At the r²SCAN level, a (100)-oriented Y2CuSe surface (space group Cmcm, no. 63) (15.4 Å thick film) shows an average nearest-neighbor distance ⟨dNN⟩ of 2.797 Å, a z_max − z_min of the slab's atomic positions of 14.49 Å and a minimum interatomic distance of 2.639 Å.

According to r²SCAN, a (110)-oriented Sc4ZrRh surface (space group C2/m, no. 12) (12.6 Å thick film) has an average nearest-neighbor distance ⟨dNN⟩ of 2.738 Å, a z_max − z_min of the slab's atomic positions of 11.90 Å and a minimum interatomic distance of 2.537 Å.

According to GGA-PBEsol, a (001) thin film of Pt5Ni4 (approx. thickness: 8 Å, orientation: {210} (parent cubic basis), substitution: Cu for outermost Ni) has an average nearest-neighbor distance ⟨dNN⟩ of 2.552 Å, a vertical distance between the top and bottom atoms of 6.441 Å and a minimum distance d_min from a substitution site to any atom in the rest of the slab of 2.536 Å.

At the GGA-PBEsol level, a (001)-oriented neptunium antimonide surface (space group Fm-3m, no. 225) (9.2 Å thick film) shows an average nearest-neighbor distance ⟨dNN⟩ of 3.013 Å, a z_max − z_min of the slab's atomic positions of 6.379 Å and a minimum interatomic distance of 2.962 Å.

At the r²SCAN level, a (100)-oriented ZrIrPtZn surface (space group I-4m2, no. 119) (6.1 Å thick film) shows an average nearest-neighbor distance ⟨dNN⟩ of 2.705 Å, a z_max − z_min of the slab's atomic positions of 4.621 Å and a minimum interatomic distance of 2.660 Å.

According to r²SCAN, a (11-20)-oriented Na2Nb2Se3S surface (space group P3m1, no. 156) (3.5 Å thick film) has an average nearest-neighbor distance ⟨dNN⟩ of 2.589 Å, a z_max − z_min of the slab's atomic positions of 2.673 Å and a minimum interatomic distance of 2.366 Å.

According to r²SCAN, a (100)-oriented ZrNiSi2 surface (space group Cmcm, no. 63) (9.2 Å thick film) has an average nearest-neighbor distance ⟨dNN⟩ of 2.361 Å, a z_max − z_min of the slab's atomic positions of 7.747 Å and a minimum interatomic distance of 2.152 Å.

According to GGA-PBEsol, a (100)-oriented FePdNi surface (space group I4mm, no. 107) (5.2 Å thick film) has an average nearest-neighbor distance ⟨dNN⟩ of 2.415 Å, a z_max − z_min of the slab's atomic positions of 3.742 Å and a minimum interatomic distance of 2.327 Å.

At the GGA-PBEsol level, a (001) thin film of germanium dioxide (≈10 Å thick, O → Te substitution at the outermost O sites) shows an average nearest-neighbor distance ⟨dNN⟩ of 1.993 Å, a vertical distance between the top and bottom atoms of 15.41 Å and a minimum distance d_min from a substitution site to any atom in the rest of the slab of 3.920 Å.

At the r²SCAN level, a (110)-oriented TiNbMoZn surface (space group P4mm, no. 99) (9.2 Å thick film) shows an average nearest-neighbor distance ⟨dNN⟩ of 2.661 Å, a z_max − z_min of the slab's atomic positions of 7.014 Å and a minimum interatomic distance of 2.606 Å.

At the HSE level, the (010) surface of LaY3S6 (space group P21/m) (6.0 Å film) shows an average nearest-neighbor distance ⟨dNN⟩ of 2.600 Å, a z_max − z_min of the slab's atomic positions of 6.780 Å and a minimum interatomic distance of 2.498 Å.

At the r²SCAN level, a (10-11)-oriented Sr4S3 surface (space group R-3m, no. 166) (10.9 Å thick film) shows an average nearest-neighbor distance ⟨dNN⟩ of 2.864 Å, a z_max − z_min of the slab's atomic positions of 10.22 Å and a minimum interatomic distance of 2.714 Å.